Calculated properties

Zr-Pb compound Zr5Pb3 [No. 193] by r2SCAN meta-GGA => DOS near E_F (about ±0.4 eV) 0.655 states/eV per atom
Ba-Mg-Ag compound Ba2MgAg7 [No. 115] by r2SCAN meta-GGA => DOS near E_F (about ±0.4 eV) 0.391 states/eV per atom
Ti4VC2N3 [R3m], O substituting for N (site 3 of 3), 1 in 12 by DFT (PBEsol) => DOS near E_F (about ±0.4 eV) 0.378 states/eV per atom
VMnGa [I4mm], neutral V-on-Ga antisite, 27-atom cell by HISS => DOS near E_F (about ±0.4 eV) 0.405 states/eV per atom
Cu3AsS2Se2 [No. 42], antimony dopant on an arsenic site (SbAs), site fraction 1/4 by HSE06 hybrid DFT => DOS near E_F (about ±0.4 eV) 0.019 states/eV per atom
Fe-Co-Pd-Ni compound Fe6Co4PdNi [No. 99], manganese dopant on an iron site (MnFe) (site 6 of 6), 16.7% Mn substitution by r2SCAN meta-GGA => DOS near E_F (about ±0.4 eV) 0.598 states/eV per atom, spin polarisation in the vicinity of the Fermi level -52.96 %, net μ_spin per cell 26.38 Bohr magnetons, highest spin moment of any atom 3.334 Bohr magnetons
rock-salt indium(II) selenide [No. 225] by SCAN => DOS near E_F (about ±0.4 eV) 0.435 states/eV per atom
NbWS2Te2, phosphorus dopant on a sulfur site (PS) (next to 2 Nb and 1 W) in a sheet, site fraction 1/12 by r2SCAN+SOC (remark: doubtful: the cells may differ in a second way, such as a distortion that only some of them made, so their differences needn't come from the stated change) => DOS near E_F (about ±0.4 eV) 0.449 states/eV per atom